DFT results

Q: What does HISS give for GaAs (I4mm, No. 107)?
A: The near-Fermi-level density of states (DOS, window half-width ≈ 0.2 eV) is 0.312 states/eV per atom and the average Fermi velocity is 9.906 10⁵ m/s.